Simulation summary

At the GGA-PBE level, Fe2CoPt2Ir3 (Pmm2, no. 25) shows an electronic DOS in a window of about ±0.2 eV centered on the Fermi energy of 1.034 states/eV per atom, a spin polarization ratio near the Fermi energy of 9.16 % and a maximum site-projected spin moment of 2.899 Bohr magnetons.